Computed values

| Crystal | Method | Shortest interfacial contact distance [angstrom] |
|---|---|---|
| Pnma HfSi(210) on P3221 SiO2(10-10) | r2SCAN+rVV10 | 2.06 |